DFT results

[PBE0-D3(BJ)//ωB97X-D3(BJ)] protonolysis reaction SiCl4(g) + CH3C(O)OH(g) → SiCl3OC(CH3)(O)(g) + HCl(g): reaction enthalpy at 298 K = 5.0 kJ/mol
[r2SCAN-D4//ωB97X-D3(BJ)] vapor-phase oxidative addition (OA) step CoH(PF3)3 + CH4 → CoH2(CH3)(PF3)3 (remark: the same calculation in ωB97M-V missed its lab check on transition metals' reaction enthalpies; the path may end in a higher isomer of the product): reaction enthalpy at 298 K = -3.1 kJ/mol
[r2SCAN-D4//ωB97X-D3(BJ)] protonolysis reaction WCl6(g) + PH3(g) → W(PH2)Cl5(g) + HCl(g) (remark: the same calculation in ωB97M-V missed its lab check on transition metals' reaction enthalpies): reaction enthalpy at 298 K = 67.7 kJ/mol
[PBE0-D3(BJ)//ωB97X-D3(BJ)] gas-phase oxidative addition Pt(CH3)2(cod) + HF → PtH(CH3)2(cod)F, cod: 1,5-cyclooctadiene (remark: the same calculation in ωB97M-V missed its lab check on transition metals' reaction enthalpies; the path may end in a higher isomer of the product): reaction enthalpy at 298 K = 58.4 kJ/mol
[ωB97M-V//ωB97X-D3(BJ)] protonolysis reaction W(CH3)6(g) + HBr(g) → W(CH3)5Br(g) + CH4(g) (remark: this method missed its lab check on transition metals' reaction enthalpies): reaction enthalpy at 298 K = -151.6 kJ/mol, Gibbs energy of reaction at 100 °C and 1 bar = -149.6 kJ/mol, Gibbs energy of reaction at 200 °C and 1 bar = -148.6 kJ/mol, Gibbs energy of reaction at 300 °C and 1 bar = -147.2 kJ/mol, Gibbs energy of reaction at 400 °C and 1 bar = -145.6 kJ/mol
[ωB97M-V//ωB97X-D3(BJ)] gas-phase reaction between SiH2Cl2 and SiHCl yielding the insertion product SiH2ClSiHCl2: reaction enthalpy at 298 K = -171.7 kJ/mol, Gibbs energy of reaction at 100 °C and 1 bar = -113.3 kJ/mol, Gibbs energy of reaction at 200 °C and 1 bar = -97.0 kJ/mol, Gibbs energy of reaction at 300 °C and 1 bar = -80.8 kJ/mol, Gibbs energy of reaction at 400 °C and 1 bar = -64.7 kJ/mol
[PW6B95-D3(BJ)//ωB97X-D3(BJ)] gas-phase reaction Rh(hfac)(CO)2 + CH3CH2I → Rh(C2H5)(hfac)I(CO)2, hfac: hexafluoroacetylacetonate (remark: the same calculation in ωB97M-V missed its lab check on transition metals' reaction enthalpies): reaction enthalpy at 298 K = -4.0 kJ/mol
[PBE0-D3(BJ)//ωB97X-D3(BJ)] gas-phase reaction of (η5-C5H5)Rh(η2-C2H4)2 with HBr to form Rh(C2H4)2Br and C5H6 (remark: the same calculation in ωB97M-V missed its lab check on transition metals' reaction enthalpies): reaction enthalpy at 298 K = 70.0 kJ/mol
[ωB97M-V//ωB97X-D3(BJ)] the gas-phase ligand exchange Ti(N(CH3)2)3Cp + AlH3 → TiH(N(CH3)2)3 + AlH2Cp (remark: not checked against measurements): reaction enthalpy at 298 K = 58.4 kJ/mol, Gibbs energy of reaction at 100 °C and 1 bar = 42.0 kJ/mol, Gibbs energy of reaction at 200 °C and 1 bar = 37.7 kJ/mol, Gibbs energy of reaction at 300 °C and 1 bar = 33.5 kJ/mol, Gibbs energy of reaction at 400 °C and 1 bar = 29.2 kJ/mol
[PBE0-D3(BJ)//ωB97X-D3(BJ)] gas-phase protolysis Al(CH3CH(CH3)O)(CH3)2 + CH3OH → Al(CH3CH(CH3)O)(CH3O)(CH3) + CH4: reaction enthalpy at 298 K = -131.8 kJ/mol
[r2SCAN-D4//ωB97X-D3(BJ)] vapor-phase oxidative addition (OA) step Pt(CH3)2(CO)2 + CH3OH → PtH(CH3O)(CH3)2(CO)2 (remark: the same calculation in ωB97M-V missed its lab check on transition metals' reaction enthalpies; the path may end in a higher isomer of the product): reaction enthalpy at 298 K = 111.4 kJ/mol
[ωB97M-V//ωB97X-D3(BJ)] gas-phase reaction between MoCl5 and SiHCl yielding the insertion product Mo(SiHCl2)Cl4 (remark: this method missed its lab check on transition metals' reaction enthalpies; an atom bridges the metal and another atom in the product): reaction enthalpy at 298 K = -254.6 kJ/mol, Gibbs energy of reaction at 100 °C and 1 bar = -190.0 kJ/mol, Gibbs energy of reaction at 200 °C and 1 bar = -172.2 kJ/mol, Gibbs energy of reaction at 300 °C and 1 bar = -154.6 kJ/mol, Gibbs energy of reaction at 400 °C and 1 bar = -137.0 kJ/mol